Computed values

PBEsol + Landauer transport predicts that F at the Σ11 (113)[1-10] STGB in fcc Al (substituting for Al, 1.08 solute atoms per nm²) (remark: the same calculation in r2SCAN missed its lab check on pure metals' clean boundaries; may not be converged) has a ΔRA relative to the clean boundary of 0.062 fΩ m², a RA of 0.352 fΩ m², a mean electron reflectivity of 34.8 % and a Landauer conductance per unit area of 0.9888 ×10¹⁵ S/m².
transition-state theory on RPBE//r2SCAN+rVV10 predicts that the ligand transfer F* + SiCl4 → Cl* + SiFCl3, which hands Cl to a top Al atom (originally bonded to 5 F; already with 1 Cl in place of as many F) on α-AlF3(01-12) at the pentacoordinated surface site (1.92 nm² cell) (remark: r2SCAN+rVV10 missed its lab check on barriers; other bonds change too; the barrier may be largely the molecule's release from another site) has a log10 of the reaction rate per free site (s⁻¹) from the gas at 1 Torr and 150 °C of -19.5, a log10 of the reaction rate per free site (s⁻¹) from the gas at 1 Torr and 250 °C of -15.7 and a log10 of the reaction rate per free site (s⁻¹) from the gas at 1 Torr and 350 °C of -13.1.
rev-vdW-DF2//r2SCAN+rVV10 predicts that the reaction Mg-O-H* + SiMe3(NMe2) → Mg-O-SiMe3* + HNMe2 (next cycle's ligand exchange; following O-H* + MgCp2 → O-Mg(C5H5)* + CpH and then O-Mg(C5H5)* + H2O → O-Mg(OH)* + CpH; the grafted Mg is bonded to two O and one OH of the surface) on α-cristobalite SiO2(101) with 4.9 single silanols per nm² (1.63 nm² cell) (remark: r2SCAN+rVV10 missed its lab check on barriers; a higher saddle may lie on the way; other bonds change too; the reference surface relaxed to a lower form; the saddle covers only part of the step; the starting fragment isn't quite the equation's) has a reverse barrier from the adsorbed products of 1.21 eV and an effective barrier with desorption included (largest climb from any state to a later one along the reaction path) of 0.95 eV.
harmonic transition-state theory on r2SCAN+rVV10//rev-vdW-DF2 gives the reaction hfac* + CH3OH* → Hhfac* + CH3O* on Rh(100) (Hhfac: hexafluoroacetylacetone (enol), hfac: hexafluoroacetylacetonate) (remark: the same calculation in rev-vdW-DF2 missed its lab check on barriers; a lower minimum lies just before the saddle) a log10 of the forward rate constant in site⁻¹ s⁻¹ at 200 °C and unit coverages of 13.0, a log10 of the forward rate constant in site⁻¹ s⁻¹ at 300 °C and unit coverages of 13.1 and a log10 of the forward rate constant in site⁻¹ s⁻¹ at 400 °C and unit coverages of 12.8.
PBEsol ΔSCF on r2SCAN+rVV10 geometries predicts that an N atom (in C7H11HfN; bonded to 2 C and Hf, and to Zr of the surface) of the adsorbed product of the step O-H* + O-Hf(C5H5)(NMe2)2* → (O)2Hf(C5H5)(NMe2)* + HNMe2 (earlier: HfCp(NMe2)3 binds at O-H and loses NMe2 as HNMe2) on hydroxylated (001) surface of monoclinic ZrO2 with 7.5 bridging OH groups per nm² (coverage 0.93 per nm²) (remark: not checked against measurements; the product may have lower forms) has a N 1s core-level shift (CLS) vs. N bonded to 2 C and Hf in gas-phase CpHf(NMe2)3, averaged over 3 such atoms of -0.10 eV.
LAK on r2SCAN geometries gives a Ga atom (bonded to 5 O; to 4 O without the defect; 2.71 Å from the defect) at interstitial H (charge -1; as a hydroxyl; nearest metals Ga at 2.3 Å, Ga at 2.6 Å, Ga at 2.7 Å, Zn at 3.0 Å and Ga at 3.2 Å) in a-GaZnO (Ga:Zn = 5:1) (remark: such values missed their lab check; a learned potential made the glass; metals trap two of the electrons; includes a lasting rearrangement of the glass) a ⁷¹Ga quadrupolar coupling constant C_Q of 11.8 MHz.
ωB97M-V/SMD//B3LYP-D4 predicts that aqueous-phase Nb–N bond scission by F⁻ in the model cluster NbO(OH)2-NHNbO(OH)2 for the oxidised surface of niobium nitride (3 further explicit waters, etchant at 1 mol/L, a path on which the metal first binds the new group) (remark: this method missed its lab check; includes the metal's uptake of water; the metal may hold too few waters; forms with a further bridge, which can be much lower, were left out) has a ΔEel(separated reactants → reactant complex) of -172.7 kJ/mol and an electronic energy of the second transition state (Nb–N bond breaking) with respect to the isolated reactants of -155.5 kJ/mol.
r2SCAN on HSE06 geometries predicts that a F–Cl defect pair (F_O–Cl_O) in α-Al2O3 (charge +1, spin 1/2, about C1 symmetry, nucleus: Al with 4 O at 1.77 to 2.01 Å and 1 Cl at 2.18 Å, 2.56 Å from the atom with the most spin) (remark: this charge is never the stable one) has an atomic spin population (Voronoi partitioning) of 0.236 electrons.
DD-r2SCAN predicts that Ru substituting for Zn in B4 ZnO (net spin 1 μB at charge +3 and 0 μB at charge +2) (remark: such barriers missed their lab check, and real ones can be far lower) has a non-radiative electron-capture barrier by Marcus theory, starting from charge state +3 of 1.06 eV, a classical hole capture barrier at charge +2 from the configuration coordinate diagram of 0.01 eV and a Marcus-theory energy barrier to hole capture, initial charge +2 of 0.02 eV.
RPBE//rev-vdW-DF2 gives the reaction Ni(Me-amd)2* + H* → Ni(Me-amd)* + HMe-amd* on Al-terminated NiAl(100) (HMe-amd: N,N'-dimethylacetamidine, Me-amd: N,N'-dimethylacetamidinate) (remark: this method puts whole depositions too far uphill) a surface reaction energy ΔE, each adsorbate in its own cell of -0.70 eV.
r2SCAN gives SiC [#216] (in compression along [111], other stresses relaxed) a length of the most stretched Si–C bond at 10% compressive strain of 1.865 Å, a length of the most stretched Si–C bond at 12% compressive strain of 1.863 Å, a length of the most stretched Si–C bond at 14% compressive strain of 1.863 Å, a length of the most stretched Si–C bond at 16% compressive strain of 1.863 Å, a length of the most stretched Si–C bond at 18% compressive strain of 1.865 Å and a length of the most stretched Si–C bond at 20% compressive strain of 1.869 Å.
LDA on r2SCAN+rVV10 geometries gives (0001)-oriented wurtzite Al0.67Sc0.33N between short-circuited titanium-terminated TiN(111) electrodes (8 cation planes thick, ordered alloy with zigzag chains of the rarer cation, rock-salt TiN strained to fit the film, single domain, with Al in place of the metal of the electrode's first plane at its top interface, polarized away from the top interface) (remark: the same calculation in HSE06 missed its lab check; the electrode is strained by up to 5.6%; an interface reacted) an n-type SBH (polarization away from the interface) of 0.33 eV, an electron SBH at the interface on the head side of the polarization vector of 1.39 eV, a hole barrier Φh at the interface with negative bound polarization charge of 2.43 eV and a p-type Schottky barrier with polarisation pointing towards the interface of 1.37 eV.
rev-vdW-DF2 predicts that the Si3H8* → SiH3SiHSiH3* + H* step on Si-terminated t-MoSi2(112) at a (CH3)3CN precoverage of 2.4 nm⁻² (1.65 nm² cell) (remark: not checked against measurements; the layer rearranges into a higher form than its reference, and a lower one may exist) has a surface reaction energy ΔE, each adsorbate in its own cell of -0.83 eV.
PBEsol predicts that a single Y adatom on monolayer WS2 (remark: the same calculation in r2SCAN+rVV10 missed its lab check on metal adatoms) has an adatom binding energy relative to the free atom (negative = bound) of -2.154 eV.
HSE06 ΔSCF on r2SCAN geometries predicts that an O atom (of a hydroxyl; neighbours Ga at 2.03 Å (which has 5 O), Zn at 2.04 Å (4 O), In at 2.16 Å (6 O); H at 0.994 Å; 0.99 Å from the defect) at interstitial H (charge +1; as a hydroxyl; nearest metals Zn at 2.4 Å, Ga at 2.5 Å, In at 2.7 Å, Zn at 2.8 Å and Zn at 2.9 Å) in amorphous InGaZnO_x (In/Ga/Zn molar ratio 1/2/1) (remark: a learned potential made the glass; without the cell's charged background, about 0.2 eV higher per unit of positive charge) has an oxygen 1s core-level binding energy minus its mean value in the film without defects of 1.78 eV.
RPBE//r2SCAN+rVV10 gives the etch step (*N)3SiF + HCl(g) → (*N)2SiClF + *NH (HCl breaking the Si-N back bond) on β-Si3N4(10-10) with 4.5 NH2 and 4.5 NH per nm² (1.32 nm² cell) (remark: not checked against measurements; a proton is already shared or passed in the adsorbed state) an adsorption energy of the pre-reaction complex (negative if exothermic) of -0.81 eV.
HSE06+D3(BJ) gives an O dangling bond (backed by two Hf) with F in place of the O near the interface of amorphous HfO2 on monolayer WS2 (1.2 Å into the amorphous HfO2 from interface 1) (remark: one site in one model; shallow levels aren't counted) a thermodynamically stable charge state over the entire 1L-WS2 band gap of 0.00 e.
HISS gives a near-interface C_Si defect in SiO2/4H-SiC(11-20) (0.6 Å into the amorphous SiO2 from interface 2, at a site bonded to 1 C + 3 O) (remark: one site in one model; involves a charge that breaks a bond of the interface's own; the same calculation in HSE06 missed its lab check) a defect effective U parameter centered on charge state 0 of 2.10 eV.
r2SCAN on r2SCAN+rVV10 geometries gives a Cl atom (bonded to In) of intact adsorbed InCl3 on (-111)-oriented monoclinic HfO2 after surface hydroxylation (2.3 × 10¹⁴ terminal and 2.3 × 10¹⁴ bridging OH groups/cm²) (coverage 0.76 per nm²) an initial-state Bader charge of Cl (no core hole) of -0.60 e, a QTAIM charge of Cl in the presence of the core hole, including the hole's charge of 0.11 e and a gain in QTAIM electron population of the adsorbate due to the core hole (exaggerates the charge transfer) of 0.19.
PBEsol predicts that Sn_3/ZrN(100) (clean surface) (lowest form found, unreacted with the surface) (remark: the same calculation in r2SCAN+rVV10 missed its lab check; the program warned about an electronic state) has an average energy per atom needed to remove all atoms of the cluster from the surface to vacuum as free atoms of 3.71 eV.
r2SCAN+rVV10 gives a surface Ga atom (bonded to 4 O; 4.7 Å below the adsorbate-free surface's top heavy atom) beside the adsorbed product of the step O-H* + O-AlCl2* → (O)2AlCl* + HCl (earlier: AlCl3 monomer binds at O-H and loses Cl as HCl) on amorphous InGaZnO4 surface with OH at an areal density of 6.9 nm⁻² (coverage 0.86 per nm²) (remark: one small patch, and a learned potential made the glass; the surface is metastable, as it has a lower form; the product may have lower forms) a shortest Ga-O bond distance of 1.84 Å and a d_max(Ga–O) of 1.87 Å.
LC-ωPBE-D3(BJ)/SMD//B3LYP-D4 with no outer waters predicts that the aqueous half-reaction [GeF(OH)3(H2O)] + 2 H⁺ + 2 e⁻ ⇌ [GeF(OH)(H2O)2] + H2O (remark: the same calculation in ωB97M-V/SMD missed its lab check; the method's mean absolute error on like measurements is 0.44 V) has a standard half-cell reduction potential versus SHE of -0.33 V.
r2SCAN predicts that a nitrogen dangling bond with two Si neighbours and one Ga neighbour plus an added F atom, near the interface of Si3N4 grown on the polar faces of GaN (1.3 Å into the amorphous Si3N4 from interface 1, the Ga face, (0001), of GaN against Si3N4) (remark: one site in one model; one charge is only metastable; the glass itself may hold the carrier; a lower structure may be missing; the passivant also bonds to other atoms; the passivant doesn't stay bonded at the defect; the defect moves or rebonds away from this site; the same calculation in HSE06 missed its lab check) has an ε(0/-1) − E_VBM, GaN of -0.33 eV.
HISS predicts that Tc substituting for Ti in tetragonal SrTiO3 (net spin 1 μB at charge +2 and 2 μB at charge +1) (remark: depends on the cell's size; may include a distortion of the host itself; such values missed their lab check) has a full width at half maximum of the emission band at 0 K for electron capture at charge +2 of 0.59 eV.